amorphous Ti85Zr15 oxide by r2SCAN+rVV10 (remark: a learned potential made the glass; this method failed its lab check; its conductivities tend to be low) → Allen-Feldman thermal conductivity (600 K) 1.42 W/(m K)
amorphous zirconium titanium lanthanum oxide (Zr$_{0.5}$Ti$_{0.3}$La$_{0.2}$O$_{1.9}$) by r2SCAN+rVV10 (remark: a learned potential made the glass; this method failed its lab check; its conductivities tend to be low) → Allen-Feldman thermal conductivity (600 K) 1.12 W/(m K)
amorphous silicon calcium oxide (Si$_{0.73}$Ca$_{0.27}$O$_{1.73}$) by r2SCAN+rVV10 (remark: a learned potential made the glass; this method failed its lab check; its conductivities tend to be low) → Allen-Feldman thermal conductivity (600 K) 1.00 W/(m K)
amorphous Se-Ge-Si-P (16 at.% Ge, 11 at.% Si and 6 at.% P, balance Se) by r2SCAN+rVV10 (remark: a learned potential made the glass; this method failed its lab check; its conductivities tend to be low) → Allen-Feldman thermal conductivity (600 K) 0.132 W/(m K)
amorphous Hf85Si10Al5 oxide by r2SCAN+rVV10 (remark: a learned potential made the glass; this method failed its lab check; its conductivities tend to be low) → Allen-Feldman thermal conductivity (100 K) 0.383 W/(m K), Allen-Feldman thermal conductivity (150 K) 0.532 W/(m K), Allen-Feldman thermal conductivity (200 K) 0.649 W/(m K), Allen-Feldman thermal conductivity (250 K) 0.736 W/(m K), Allen-Feldman thermal conductivity (400 K) 0.879 W/(m K), Allen-Feldman thermal conductivity (500 K) 0.925 W/(m K)
amorphous barium zirconium tellurium oxide (Ba$_{0.34}$Zr$_{0.08}$Te$_{0.58}$O$_{1.66}$) by r2SCAN+rVV10 (remark: a learned potential made the glass; this method failed its lab check; its conductivities tend to be low) → Allen-Feldman thermal conductivity (100 K) 0.267 W/(m K), Allen-Feldman thermal conductivity (150 K) 0.319 W/(m K), Allen-Feldman thermal conductivity (200 K) 0.353 W/(m K), Allen-Feldman thermal conductivity (250 K) 0.377 W/(m K), Allen-Feldman thermal conductivity (400 K) 0.416 W/(m K), Allen-Feldman thermal conductivity (500 K) 0.428 W/(m K)
amorphous C:H (9 at.% H, 3.464 g/cc) by r2SCAN+rVV10 (remark: a learned potential made the glass; the glass is under strong stress; this method failed its lab check; its conductivities tend to be low) → Allen-Feldman thermal conductivity (600 K) 4.29 W/(m K)
a-Hf20.9La15Zr3.6O38.7N21.8 by r2SCAN+rVV10 (remark: a learned potential made the glass; this method failed its lab check; its conductivities tend to be low) → Allen-Feldman thermal conductivity (600 K) 0.835 W/(m K)
amorphous Hf-Si-O (cation ratio Hf:Si = 59:41) by r2SCAN+rVV10 (remark: a learned potential made the glass; this method failed its lab check; its conductivities tend to be low) → Allen-Feldman thermal conductivity (100 K) 0.326 W/(m K), Allen-Feldman thermal conductivity (150 K) 0.438 W/(m K), Allen-Feldman thermal conductivity (200 K) 0.520 W/(m K), Allen-Feldman thermal conductivity (250 K) 0.582 W/(m K), Allen-Feldman thermal conductivity (400 K) 0.690 W/(m K), Allen-Feldman thermal conductivity (500 K) 0.728 W/(m K)
amorphous Ge-Te-As-Se (24 at.% Te, 17 at.% As and 13 at.% Se, balance Ge) by r2SCAN+rVV10 (remark: a learned potential made the glass; this method failed its lab check; its conductivities tend to be low) → Allen-Feldman thermal conductivity (100 K) 0.162 W/(m K), Allen-Feldman thermal conductivity (150 K) 0.172 W/(m K), Allen-Feldman thermal conductivity (200 K) 0.177 W/(m K), Allen-Feldman thermal conductivity (250 K) 0.179 W/(m K), Allen-Feldman thermal conductivity (400 K) 0.181 W/(m K), Allen-Feldman thermal conductivity (500 K) 0.182 W/(m K)
amorphous magnesium silicon oxide (Mg$_{0.5}$Si$_{0.5}$O$_{1.5}$) by r2SCAN+rVV10 (remark: a learned potential made the glass; this method failed its lab check; its conductivities tend to be low) → Allen-Feldman thermal conductivity (100 K) 0.507 W/(m K), Allen-Feldman thermal conductivity (150 K) 0.734 W/(m K), Allen-Feldman thermal conductivity (200 K) 0.889 W/(m K), Allen-Feldman thermal conductivity (250 K) 0.996 W/(m K), Allen-Feldman thermal conductivity (400 K) 1.17 W/(m K), Allen-Feldman thermal conductivity (500 K) 1.23 W/(m K)
amorphous Se-Te-Sb-Ge (24 at.% Te, 23 at.% Sb and 7 at.% Ge, balance Se) by r2SCAN+rVV10 (remark: a learned potential made the glass; this method failed its lab check; its conductivities tend to be low) → Allen-Feldman thermal conductivity (600 K) 0.149 W/(m K)
amorphous IGO (Ga:In = 66:34) by r2SCAN+rVV10 (remark: a learned potential made the glass; this method failed its lab check; its conductivities tend to be low) → Allen-Feldman thermal conductivity (100 K) 0.468 W/(m K), Allen-Feldman thermal conductivity (150 K) 0.615 W/(m K), Allen-Feldman thermal conductivity (200 K) 0.714 W/(m K), Allen-Feldman thermal conductivity (250 K) 0.782 W/(m K), Allen-Feldman thermal conductivity (400 K) 0.888 W/(m K), Allen-Feldman thermal conductivity (500 K) 0.921 W/(m K)
amorphous tantalum lead niobium oxide (Ta$_{0.58}$Pb$_{0.36}$Nb$_{0.06}$O$_{1.96}$) by r2SCAN+rVV10 (remark: a learned potential made the glass; this method failed its lab check; its conductivities tend to be low) → Allen-Feldman thermal conductivity (100 K) 0.281 W/(m K), Allen-Feldman thermal conductivity (150 K) 0.370 W/(m K), Allen-Feldman thermal conductivity (200 K) 0.435 W/(m K), Allen-Feldman thermal conductivity (250 K) 0.483 W/(m K), Allen-Feldman thermal conductivity (400 K) 0.563 W/(m K), Allen-Feldman thermal conductivity (500 K) 0.589 W/(m K)
amorphous hafnium lanthanum tantalum strontium oxide (Hf$_{0.4}$La$_{0.25}$Ta$_{0.23}$Sr$_{0.12}$O$_{1.87}$) by r2SCAN+rVV10 (remark: a learned potential made the glass; this method failed its lab check; its conductivities tend to be low) → Allen-Feldman thermal conductivity (100 K) 0.377 W/(m K), Allen-Feldman thermal conductivity (150 K) 0.502 W/(m K), Allen-Feldman thermal conductivity (200 K) 0.593 W/(m K), Allen-Feldman thermal conductivity (250 K) 0.658 W/(m K), Allen-Feldman thermal conductivity (400 K) 0.762 W/(m K), Allen-Feldman thermal conductivity (500 K) 0.794 W/(m K)
amorphous indium gallium silicon oxide (In$_{0.57}$Ga$_{0.33}$Si$_{0.1}$O$_{1.55}$) by r2SCAN+rVV10 (remark: a learned potential made the glass; this method failed its lab check; its conductivities tend to be low) → Allen-Feldman thermal conductivity (100 K) 0.422 W/(m K), Allen-Feldman thermal conductivity (150 K) 0.547 W/(m K), Allen-Feldman thermal conductivity (200 K) 0.630 W/(m K), Allen-Feldman thermal conductivity (250 K) 0.686 W/(m K), Allen-Feldman thermal conductivity (400 K) 0.772 W/(m K), Allen-Feldman thermal conductivity (500 K) 0.798 W/(m K)